Calculated properties

1. gas-phase dissociation AlH2(OEt) → AlH2 + OEt: B2GP-PLYP-D3(BJ)//ωB97X-D3(BJ) (remark: not checked against measurements; a structure keeps a stray imaginary mode) bond dissociation energy D_0 4.96 eV
2. vapor-phase GaH(OH) splitting into neutral GaH and OH fragments: ωB97M-V//ωB97X-D3(BJ) (remark: not checked against measurements) bond dissociation energy D_0 2.85 eV
3. splitting of SbO(g) into atomic antimony and atomic oxygen: r2SCAN-D4//ωB97X-D3(BJ) (remark: not checked against measurements) bond dissociation energy D_0 4.25 eV
4. gas-phase dissociation Nb(NtBu)(OH) → Nb(NtBu) + OH: PBE0-D3(BJ)//ωB97X-D3(BJ) (remark: not checked against measurements; a ground state's spin is unsure) bond dissociation energy D_0 4.64 eV
5. unimolecular decomposition of TeOCl2(g) to TeCl2(g) and O(g): PBE0-D3(BJ)//ωB97X-D3(BJ) (remark: not checked against measurements) bond dissociation energy D_0 3.62 eV
6. unimolecular decomposition of GaH(NH2)2(g) to Ga(NH2)2(g) and H(g): ωB97M-V//ωB97X-D3(BJ) (remark: not checked against measurements) bond dissociation energy D_0 3.56 eV
7. the gas-phase dissociation Fe(C2Me2)(CO)3 → Fe(CO)3 + MeC≡CMe, C2Me2: 2-butyne: ωB97M-V//ωB97X-D3(BJ) (remark: not checked against measurements; the double hybrid and the other functionals disagree) bond dissociation energy D_0 1.63 eV
8. vapor-phase InCl2(NH3) splitting into neutral InCl2 and NH3 fragments: B2GP-PLYP-D3(BJ)//ωB97X-D3(BJ) (remark: not checked against measurements) bond dissociation energy D_0 0.87 eV
9. the gas-phase dissociation AlMeI → AlI + CH3: PBE0-D3(BJ)//ωB97X-D3(BJ) (remark: not checked against measurements) bond dissociation energy D_0 1.62 eV
10. unimolecular decomposition of PtOCl(g) to PtO(g) and Cl(g): CCSD(T)//ωB97X-D3(BJ) (remark: not checked against measurements; some of this molecule's thresholds have a large triples correction; a ground state's spin is unsure) bond dissociation energy D_0 3.30 eV
11. the gas-phase dissociation ZrCl3(OPh) → ZrCl3 + OPh: ωB97M-V//ωB97X-D3(BJ) (remark: not checked against measurements) bond dissociation energy D_0 4.18 eV
12. unimolecular decomposition of SbH2Br(g) to SbHBr(g) and H(g): ωB97M-V//ωB97X-D3(BJ) (remark: not checked against measurements) bond dissociation energy D_0 2.66 eV